Computed values

Task: estimate the ωB97M-V//r2SCAN+rVV10 result for HfCl4(ads) on a-SiO2, Si-CH3 site density 4.1 /nm² (adsorbed as the whole molecule, 0.69 per square nanometre) (remark: not checked against measurements; one small patch, and a learned potential made the glass; at best metastable, as a reacted form is lower in r2SCAN+rVV10).
Answer: adsorption energy (negative if bound) -1.07 eV

Task: estimate the rev-vdW-DF2//r2SCAN+rVV10 result for NbCl5 adsorbed on fluorinated monoclinic HfO2(-111), with 18.3 F per nm² (coverage 0.76 per nm², intact) (remark: not checked against measurements; partly dissociated, with a bond stretched by over 18%; the surface is metastable, as it has a lower form; a bond of the surface opens).
Answer: adsorption energy (negative if bound) -1.01 eV

Task: estimate the vdW-DF2 result for MeSH adsorbed on bare CoSi2(111), ending in a Si-Co-Si trilayer (adsorbed as the whole molecule, 0.91 per square nanometre) (remark: not checked against measurements).
Answer: adsorption energy (negative if bound) -0.37 eV

Q: What does ωB97M-V//r2SCAN+rVV10 give for HI adsorbed on hydroxylated α-Al2O3(0001) with 15.3 × 10¹⁴ bridging OH per cm² (adsorbed as the whole molecule, 0.73 per square nanometre) (remark: not checked against measurements; at best metastable, as a reacted form is lower in r2SCAN+rVV10)?
A: The adsorption energy (negative if bound) is -0.43 eV.

Task: estimate the RPBE-D3//r2SCAN+rVV10 result for HCl on the fully Si–Cl terminated Si(111) surface (adsorbed as the whole molecule, 0.87 per square nanometre) (remark: not checked against measurements).
Answer: adsorption energy (negative if bound) -0.15 eV

Task: estimate the r2SCAN+rVV10//rev-vdW-DF2 result for NbH3Cp2 adsorbed on Si-terminated NbSi2(10-12) (remark: the same calculation in rev-vdW-DF2 missed its lab check).
Answer: adsorption energy (negative if bound) -1.64 eV and formation energy (against Nb(s), CH4(g) and H2(g)) 10.39 eV

Q: What does optB88-vdW//rev-vdW-DF2 give for CpH adsorbed on Si-terminated HfSi(210) (axes b < c < a) (remark: the same calculation in rev-vdW-DF2 missed its lab check)?
A: The adsorption energy (negative if bound) is -1.12 eV and the formation energy (against CH4(g) and H2(g)) is 4.85 eV.

Q: What does optB88-vdW//rev-vdW-DF2 give for CH2CHCHCO adsorbed on Ru(0001) (remark: the same calculation in rev-vdW-DF2 missed its lab check)?
A: The adsorption energy (negative if bound) is -3.17 eV and the formation energy (against CH4(g), H2O(g) and H2(g)) is 3.13 eV.

Task: estimate the RPBE-D3//r2SCAN+rVV10 result for NO adsorbed on hydroxylated anatase TiO2(001), with 4.7 terminal OH per nm² (coverage 0.78 per nm², intact) (remark: not checked against measurements; the real surface's reconstruction is left out).
Answer: adsorption energy (negative if bound) -0.14 eV

Q: What does rev-vdW-DF2//r2SCAN+rVV10 give for WF6/a-Si3N4 (4.3 NH2 nm⁻², 4.3 NH nm⁻²) (adsorbed as the whole molecule, 0.86 per square nanometre) (remark: not checked against measurements; partly dissociated, with a bond stretched by over 18%; one small patch, and a learned potential made the glass; the surface is metastable, as it has a lower form)?
A: The adsorption energy (negative if bound) is -1.05 eV.

Q: What does RPBE//rev-vdW-DF2 give for MoF3 on Mo(111) (remark: the same calculation in rev-vdW-DF2 missed its lab check)?
A: The adsorption energy (negative if bound) is -4.93 eV and the formation energy (against Mo(s), HF(g) and H2(g)) is -3.98 eV.

Q: What does r2SCAN+rVV10//rev-vdW-DF2 give for Al(CH3)2Cl on Rh(111) (remark: the same calculation in rev-vdW-DF2 missed its lab check; some starts fell apart, so it may be short-lived; the slab's lower magnetic state isn't used)?
A: The adsorption energy (negative if bound) is -2.44 eV and the formation energy (against Al(s), CH4(g), HCl(g) and H2(g)) is -2.21 eV.

Task: estimate the RPBE//rev-vdW-DF2 result for Ru(acac)2(CO)2 adsorbed on Ru/Si-terminated CsCl-type RuSi(110) (acac: acetylacetonate) (remark: the same calculation in rev-vdW-DF2 missed its lab check).
Answer: adsorption energy (negative if bound) 1.44 eV and formation energy (against Ru(s), CH4(g), H2O(g) and H2(g)) 17.90 eV

Task: estimate the rev-vdW-DF2 result for GaMe adsorbed on bare Cu(111) (adsorbed as the whole molecule, 1.14 per square nanometre) (remark: the same calculation in r2SCAN+rVV10 missed its lab check).
Answer: adsorption energy (negative if bound) -2.31 eV

Q: What does HSE06-D3//r2SCAN+rVV10 give for CoCp2 adsorbed on hydroxylated monoclinic ZrO2(-111), with 4.5 bridging OH per nm² (adsorbed as the whole molecule, 0.75 per square nanometre) (remark: not checked against measurements)?
A: The adsorption energy (negative if bound) is -1.03 eV.